Computed values

## red lead (Pb$_{3}$O$_{4}$) (#135), selenium at the oxygen position (site 2 of 2), 1 out of 16
MACE-MPA-0 (machine-learned potential) results
substitution energy: 2.30 eV

## strontium dialuminate (SrAl$_{4}$O$_{7}$) (#15), gold at the aluminum position (site 1 of 2), 1 out of 8
GGA-PBEsol results
substitution energy: 8.82 eV

## ZnBi$_{2}$MnO$_{6}$ (#146), aluminum at the zinc position, 1 out of 4
r²SCAN results
substitution energy: -3.65 eV

## Sr$_{3}$Pd$_{4}$Bi$_{2}$Sb$_{2}$ (#164), lead at the bismuth position, 1 out of 8
AM05 results
remark: doubtful: it includes the strain energy of another functional's geometry
substitution energy: 0.05 eV

## PdCu$_{6}$ (#166), zinc at the copper position (site 3 of 3), 1 out of 24
PET-OMat-S (machine-learned potential) results
substitution energy: -0.41 eV

## TiHf$_{2}$NbTe$_{8}$ (#1), bromine at the tellurium position (site 8 of 8), 1 out of 16
SCAN+rVV10 results
substitution energy: -0.74 eV

## SrSnF$_{6}$ (#148), indium at the tin position, 1 out of 4
GGA-PBEsol results
substitution energy: 4.04 eV

## LiNbO3-type ZnGeO3 (R3c), Sn substituting for Ge, 1 in 8
TM results
remark: doubtful: it includes the strain energy of another functional's geometry
substitution energy: 0.09 eV

## ordered BiOCl$_{0.5}$Br$_{0.5}$ (#99), cadmium at the bismuth position (site 2 of 2), 1 out of 8
DFT-LDA results
substitution energy: 2.14 eV

## ordered Si$_{0.5}$Ge$_{0.5}$ (#59), bismuth at the silicon position, 1 out of 16
r2SCAN-L results
remark: doubtful: it includes the strain energy of another functional's geometry
substitution energy: 1.52 eV

## SrMg$_{2}$PtGe (#107), indium at the magnesium position, 1 out of 10
rVV10 results
remark: doubtful: it includes the strain energy of another functional's geometry
substitution energy: -0.01 eV

## Mg$_{2}$CdS$_{2}$Se (#36), beryllium at the magnesium position, 1 out of 12
r²SCAN results
substitution energy: 1.35 eV

## USbTe (#129), selenium at the tellurium position, 1 out of 8
GGA-PBEsol results
substitution energy: -0.60 eV

## Zr$_{2}$MoRh (#123), tungsten at the molybdenum position, 1 out of 8
HSE results
remark: doubtful: it includes the strain energy of another functional's geometry
substitution energy: 0.39 eV

## In$_{5}$AlP$_{2}$As$_{4}$ (#156), tellurium at the phosphorus position (next to 3 Al and 1 In), 1 out of 8
r2SCAN+D3(BJ) results
remark: doubtful
substitution energy: 0.50 eV

## Pt$_{3}$Pd$_{7}$ (#2), copper at the palladium position (site 1 of 4), 1 out of 21
optB88-vdW results
remark: doubtful: it includes the strain energy of another functional's geometry
substitution energy: -0.29 eV

## NaScAg$_{2}$Cl$_{6}$ (#146), gold at the silver position (site 2 of 2), 1 out of 8
PET-OMat-S+D3(BJ) (machine-learned potential) results
substitution energy: 1.13 eV

## Mg$_{3}$Y$_{3}$CuSi$_{2}$ (#189), lanthanum at the yttrium position, 1 out of 9
HSE results
substitution energy: 0.25 eV

## Hf$_{2}$TiTe$_{6}$ (#164), selenium at the tellurium position (site 1 of 3), 1 out of 24
r²SCAN results
remark: doubtful: it includes the strain energy of another functional's geometry
substitution energy: -0.83 eV

## ZnSnPSb (I212121), Se substituting for P, 1 in 8
r²SCAN results
substitution energy: -0.03 eV

## L21 Co$_{2}$FeAl, zinc at the iron position, 1 out of 8
GGA-PBEsol results
substitution energy: 0.26 eV

## Mg$_{3}$Ir$_{2}$CuIn$_{3}$ (#189), cadmium at the magnesium position, 1 out of 9
TM results
remark: doubtful: it includes the strain energy of another functional's geometry
substitution energy: 0.57 eV

## ordered Hf$_{0.8}$Zr$_{0.2}$SSe (#8), phosphorus at the selenium position (site 5 of 5), 1 out of 10
r2SCAN+D3(BJ)-ATM+SOC results
remark: doubtful: it includes the strain energy of another functional's geometry
substitution energy: 2.37 eV

## CaAgRhH6 (F-43m), Ir substituting for Rh, 1 in 4
GGA-PBEsol results
substitution energy: -0.32 eV